Calculated properties

ωB97X-D3(BJ) gives gaseous LaEt2(OH)⁺ (doublet, rearranged, cation of: diethyl(hydroxo)lanthanum) a shortest La-C distance of 2.407 Å and a La-O distance of 2.100 Å.